compound  symmetry  functional  remark  formation energy [eV atom⁻¹]
tetragonal SrCrNiP$_{2}$  No. 119  HSE  doubtful: it includes the strain energy of another functional's geometry  -0.60
orthorhombic Rh$_{3}$In  No. 59  r2SCAN+D3(BJ)  -  -0.19